Simulation summary

- (0001)-oriented β-Si$_3$N$_4$ covered by NH$_2$ and NH species at respective areal densities of 6.0 and 6.0 per nm², etch step (*N)2(*NH)SiH + HF(g) + H2O(g) → (*N)2(*NH)SiF + H2(g) + H2O(g) (HF replacing H, with H2O as the proton's relay), 1.50 nm² surface cell: HSE06-D3(BJ)//r2SCAN+rVV10 with a CCSD(T) cluster correction (remark: r2SCAN+rVV10 missed its lab check on barriers; a higher saddle may lie on the way) barrier height ΔE‡ above the adsorbed pre-reaction complex 2.32 eV, transition state energy E$_{TS}$ referenced to the free reactants 1.16 eV, reverse activation barrier with respect to the adsorbed final state 3.15 eV
- gas-phase fragmentation [BH$_3$(OH$_2$)]⁺ → [BH$_3$]⁺ + H$_2$O: ωB97M-V//ωB97X-D3(BJ) (remark: not checked against measurements) fragmentation energy at 0 K 2.89 eV
- trifluoroacetylacetone (enol) adsorbed on bare Rh(111), coverage 1.01 × 10¹⁴ cm⁻², molecular state: r2SCAN+rVV10 net Bader charge of the adsorbate -0.61 e, work function change upon adsorption -0.25 eV
- amorphous In-Ga-Zn oxide (In:Ga:Zn = 5:1:6), In atom (neighbours O at 2.09, 2.10, 2.12, 2.15 and 2.28 Å; nearest metal Zn at 3.01 Å; 4.16 Å from the defect) at interstitial H (charge 0; as H on metal; nearest metals Zn at 1.8 Å, Zn at 1.9 Å, In at 2.1 Å, Zn at 2.1 Å and In at 3.2 Å): r2SCAN meta-GGA (remark: a learned potential made the glass; the structure isn't a minimum in HSE06; this form is never the stable one in HSE06) integrated s spin density within the atom's PAW sphere -0.002 electrons, atomic p spin population (PAW sphere) 0.002 electrons, on-site d spin population (PAW sphere) 0.003 electrons
- a-In–Ga–Zn–O with cation ratio In:Ga:Zn = 1:2:1, In atom (neighbours O at 2.10, 2.17, 2.17, 2.25, 2.28 and 2.38 Å; nearest metal Ga at 3.05 Å; 4.31 Å from the defect) at an O vacancy (charge +1; the missing O was bonded to 1 In and 2 Ga; nearest metals Ga at 1.6 Å, Ga at 2.8 Å, In at 2.8 Å, In at 2.9 Å and Zn at 3.2 Å): LAK on r2SCAN geometries (remark: a learned potential made the glass; this form is never the stable one in HSE06) integrated s spin density within the atom's PAW sphere 0.004 electrons, atomic p spin population (PAW sphere) 0.000 electrons, on-site d spin population (PAW sphere) 0.000 electrons
- gas-phase dissociative ionization e⁻ + Et2S → CH3CH2SCH2 + CH3⁺ + 2 e⁻, parent molecule: diethyl sulfide: ωB97M-V//ωB97X-D3(BJ) (remark: not checked against measurements) thermochemical threshold E$_{th}$(0 K) 13.19 eV
- cubic nickel monoaluminide (space group Pm-3m, no. 221), $\mathrm{V_{Ni}}$: r2SCAN meta-GGA (remark: this method missed its lab check on diffusion in compounds) activation barrier for hopping 2.82 eV, E$_a$ of diffusion including the defect formation energy, stoichiometric compound at 300 °C 3.51 eV
- second transition state in the aqueous cleavage of the Ge-N bond of Ge(OH)3-NHGe(OH)3 (a cluster model of the oxidised surface of a nitride of Ge) by H2O2 (keeping its O-O bond), 3 further explicit waters, etchant at 1 mol/L, associative path; at this point: H transfer: B3LYP-D4/C-PCM distance between the central Ge and the leaving N 1.928 angstrom, unsigned wavenumber of the imaginary mode 804 cm-1
- hydroxylated monoclinic ZrO2(-111), with 4.5 bridging OH per nm², carrying the product of O-H* + RuCp2 → O-Ru(C5H5)* + CpH, H2 adsorbed, lateral cell area 1.33 nm², under 10 Pa of gas: transition-state theory on r2SCAN+rVV10 (remark: not checked against measurements; the precursor's own reaction is doubtful) log10 θ$_{eq}$ of the intact molecule at 250 °C, neglecting reactions -8.5
- iPr-dad adsorbed on Al/Co-terminated CoAl(110), iPr-dad: 1,4-diisopropyl-1,4-diazabutadiene: rev-vdW-DF2 (remark: this method missed its lab check on binding energies) ΔG$_{ads}$ (harmonic approximation, 200 °C, 10 Pa) -1.68 eV, ΔG$_{ads}$ (harmonic approximation, 300 °C, 10 Pa) -1.35 eV, ΔG$_{ads}$ (harmonic approximation, 400 °C, 10 Pa) -1.03 eV
- gas-phase reaction BHCl2 → BCl + HCl: r2SCAN+rVV10//PBE0-D3(BJ) (remark: the same calculation in ωB97M-V missed its lab check on main-group barriers; the saddle lies below the separated products) one-step enthalpy of activation, 298 K 340.5 kJ mol⁻¹
- Sn-substituted Pca2₁ HfO$_2$, 18.8% of cation sites, zero stress, one Hf$_{26}$Sn$_6$O$_{64}$ special quasirandom structure (SQS): DFT (PBEsol) (remark: not checked against measurements; uncertain, as one strain is very soft) B$_H$ 166 GPa, modulus of rigidity (Hill average) 100 GPa
- (In, Nb) co-doped monoclinic Hf$_{0.5}$Zr$_{0.5}$O$_2$ (P21/c) with 12.5% In and 12.5% Nb on the cation sites, zero stress, one Hf$_{12}$Zr$_{12}$In$_4$Nb$_4$O$_{64}$ special quasirandom structure (SQS): DFT-LDA mean static dielectric constant at fixed strain 19.9, lowest principal static κ at fixed strain 16.0, intermediate principal clamped static permittivity ε^S 21.2, ε$_{max}$^S (static, largest principal value) 22.6
- reaction Ir(MeCp)* + O* → Ir(cyclo[C(CH2)CHCHCHCH])* + OH* on Ir(111): r2SCAN+rVV10//rev-vdW-DF2 (remark: this method puts whole depositions too far uphill) reaction energy relative to isolated adsorbed species, without coadsorbate interactions 0.30 eV
- vapor-phase SiH$_2$ insertion into a bond of Al(CH$_3$)$_2$Cl producing Al(SiH$_2$CH$_3$)(CH$_3$)Cl: r2SCAN-D4//ωB97X-D3(BJ) enthalpy change of the reaction at 298 K -240.3 kJ mol⁻¹
- methylated amorphous SiO2 (a model of SiOCH), with 2.8 Si-CH3 and 1.4 OH per nm², reaction O-[C4H12NSi]* + Ru(acac)3 → O-Ru(acac)2* + [C4H12NSi]acac (Ru(acac)3 = tris(acetylacetonato)ruthenium) at a full inhibitor layer of bis(dimethylamino)dimethylsilane (bound by SiMe2(NMe2)2 + H* → SiC4H12N* + C2H7N; 0.7 per nm²), 1.45 nm² cell: rev-vdW-DF2//r2SCAN+rVV10 (remark: not checked against measurements; one patch of a glass that a learned potential made; the slab may have a lower form) adsorbed-product state energy with respect to the isolated reactants 0.19 eV, reaction energy from the separated reactants to the separated products 1.82 eV
- gaseous Si(iPr)4, name: tetraisopropylsilane: r2SCAN-D4//ωB97X-D3(BJ) (remark: not checked against measurements) vertical IP 8.39 eV, ionization energy (adiabatic) 7.84 eV
- AbA-BcB-CaC-BcB stacked 4L WS$_2$, bottom-up stacking notation, uppercase anions: r2SCAN+rVV10 (remark: not checked against measurements) fraction of the CBM state localized on layer 1 from the bottom 100 %, fraction of the CBM state localized on layer 2 from the bottom 0.00 %, fraction of the CBM state localized on layer 3 from the bottom 0.00 %, fraction of the CBM state localized on layer 4 from the bottom 0.00 %
- diffusion of the As interstitial or interstitialcy along the Σ13 (510)[001] symmetric tilt grain boundary in diamond-cubic Si, Q = 0: HSE06 hybrid DFT (remark: not checked against measurements) diffusion barrier along [001] 1.36 eV, diffusion barrier along [1-50] 1.54 eV, lowest-direction migration energy relative to bulk 1.18 eV, migration barrier in the easiest direction minus the bulk's, plus the segregation energy -1.08 eV
- van der Waals stack of 5 MoS$_2$ monolayers arranged as AbA BaB AbA BaB AbA, bottom-up stacking notation, uppercase anions: rev-vdW-DF2 (remark: not checked against measurements) difference in mean electrostatic potential at the atomic sites (layer 2 minus layer 1, counted from the bottom) 8.6 mV, difference in mean electrostatic potential at the atomic sites (layer 3 minus layer 2, counted from the bottom) 0.1 mV, difference in mean electrostatic potential at the atomic sites (layer 4 minus layer 3, counted from the bottom) -0.1 mV, difference in mean electrostatic potential at the atomic sites (layer 5 minus layer 4, counted from the bottom) -8.6 mV
- Ru(0001)-(2×2) with 0.25 ML of O in hcp sites, Cl atom (bonded to 3 Ru of the surface) of adsorbed atomic Cl, θ = 0.99 nm⁻²: r2SCAN+rVV10 Cl–Ru(surf) bond length 2.48 angstrom, height along the surface normal, measured from the adsorbate-free slab's topmost heavy atom 0.8 angstrom
- gas-phase reaction Si(NH2)(OMe)3 → Si(NH2)(OMe)2 + OMe: a collision-limit estimate on ωB97M(2)//PBE0-D3(BJ) (remark: not checked against measurements) maximum possible log10 k∞ at 200 °C, k∞ in s⁻¹ -37.6, maximum possible log10 k∞ at 300 °C, k∞ in s⁻¹ -27.7, maximum possible log10 k∞ at 400 °C, k∞ in s⁻¹ -20.7
- electron-impact ion-pair formation from gas-phase TiH$_3$ giving rearranged TiH$_2$⁺ and H⁻: CCSD(T)//ωB97X-D3(BJ) (remark: not checked against measurements) thermochemical threshold E$_{th}$(0 K) 9.04 eV
- rhombohedral indium gallium zinc oxide (space group R3m, no. 160), $\mathrm{F_{O}}$, ordered model, O site coordinated by 1 Ga and 3 Zn, charge state +1: r2SCAN meta-GGA distance between F and its 3 nearest Zn neighbours 2.13 angstrom, F–Zn stretching force constant for the 3 nearest Zn neighbors 1.4 eV/Å², d$_{NN}$(F–Ga) 2.40 angstrom, radial force constant of the shortest F–Ga pair -1.4 eV/Å²
- wurtzite beryllia, $\mathrm{H_{i}}$-$\mathrm{V_{O}}$ associate, global-minimum configuration found for each charge state: HSE06 hybrid DFT (remark: not checked against measurements) ε(-1/-3) − E$_{VBM}$ at ΔV/V = -1.5% (hydrostatic) 8.540 eV, ε(-1/-3) − E$_{VBM}$ at ΔV/V = +1.5% (hydrostatic) 8.278 eV, (-1/-3) charge transition level above the VBM at -2% biaxial strain in the (001) plane 8.521 eV, (-1/-3) charge transition level above the VBM at +2% biaxial strain in the (001) plane 8.171 eV, CTL (-1/-3) from the valence band edge at -1% strain, [100] uniaxial loading, most favourable orientation 8.409 eV, CTL (-1/-3) from the valence band edge at +1% strain, [100] uniaxial loading, most favourable orientation 8.348 eV
- H-containing amorphous SiBCN (8 at.% H, simulated as Si$_{28}$B$_{24}$N$_{54}$C$_8$H$_{10}$), one triplet O2 molecule: rev-vdW-DF2 on r2SCAN+rVV10 geometries (remark: not checked against measurements; the glass is a bond-switching model; the search can miss sites where the gas takes an electron or reacts; for the intact gas, which may also react with the glass; may be too low, as a cell with no path isn't counted; in some cells another electronic state may be lower, or the gas reacts beyond the saddle, or counted from a lower form of the glass, or the gas is partly an ion, which semilocal DFT favours, or some of the gas's spin passes to the glass) median permeation barrier over 4 cells (highest point on the lowest-barrier path through the glass, relative to the free gas) 1.15 eV
- 3C-SiC (F-43m) with Al on 3.12% of the C sites (1.5×10²¹ cm⁻³), periodic array of neutral dopants, at the undoped r2SCAN lattice, no spin-orbit coupling: TASK on r2SCAN geometries (remark: not checked against measurements) ΔE$_{CBM}$ (doped minus undoped, host cores aligned) 0.025 eV, remaining spectral weight at the bottom of the conduction band 95 %, Al contribution to the conduction band minimum 2.8 %, conduction-band-edge spin splitting ΔE$_c$ (minority − majority) 0.029 eV
- a-In–Ga–Zn–O with cation ratio In:Ga:Zn = 4:2:3, O atom (bonded to 3 In and 1 Zn; to 3 In without the defect; 3.03 Å from the defect) at an O vacancy holding one H (charge -1; as H on metal; the missing O was bonded to 1 In, 1 Ga and 2 Zn; nearest metals Zn at 1.6 Å, In at 2.0 Å, In at 2.2 Å, Zn at 2.3 Å and Ga at 3.0 Å): HSE06 on r2SCAN geometries (remark: such values missed their lab check; a learned potential made the glass; it may ionize in a larger cell; metals trap two of the electrons, and in HSE06 such forms are almost never as stable as charge +1) C_Q(¹⁷O) 3.87 MHz
- cubic boron nitride (space group F-43m, no. 216), $\mathrm{H_{N}}$: r2SCAN with HSE06 band edges (remark: the host's gap may be too narrow) (+2/+1) level relative to the valence band maximum 3.18 eV, (+2/+1) level's depth below the conduction band minimum 2.61 eV, (+1/0) level relative to the valence band maximum 3.60 eV, (+1/0) level's depth below the conduction band minimum 2.19 eV, (0/-2) level relative to the valence band maximum 4.02 eV, (0/-2) level's depth below the conduction band minimum 1.77 eV
- chd adsorbed on Mo/N-terminated β-Mo2N(001), chd: 1,3-cyclohexadiene: optB88-vdW//rev-vdW-DF2 (remark: the same calculation in rev-vdW-DF2 missed its lab check) E$_{ads}$ (negative if bound) -2.65 eV, formation energy relative to CH$_4$(g) and H$_2$(g) 3.86 eV
- gas-phase dissociation Si(NMe2)2(OH) → Si(NMe2)2 + OH: PBE0-D3(BJ)//ωB97X-D3(BJ) (remark: not checked against measurements) dissociation energy at 0 K 3.48 eV
- the gas-phase dissociative electron attachment e⁻ + MoCp2(OMe)2 → MoCp2(OMe)⁻ + OCH3: ωB97M-V//ωB97X-D3(BJ) (remark: not checked against measurements) thermochemical threshold E$_{th}$(0 K) 1.48 eV